Task: estimate the SevenNet-0 (machine-learned potential) result for LiCu$_{2}$SbS$_{4}$ in I$\bar{4}$2m.
Answer: lowest optical phonon at the zone centre (negative if imaginary) 68.71 cm⁻¹

Task: estimate the GGA-PBEsol result for CaPtGaAl$_{2}$ in I4mm.
Answer: resistivity times mean free path, ρλ (in the basal plane) 11.61 10⁻¹⁶ Ω m², resistivity times mean free path, ρλ (along c) 12.52 10⁻¹⁶ Ω m², Poisson's ratio (Hill average) 0.314, longitudinal speed of sound in a polycrystal 4.638 km/s, transverse speed of sound in a polycrystal 2.418 km/s and elastic Debye temperature 302.2 K